With HSE06, as a correction to r2SCAN, we obtain for the (001) face of orthorhombic barium metasilicate an EA (HSE06) of -0.08 eV and an ionization energy of the lowest-energy surface (HSE06) of 6.27 eV.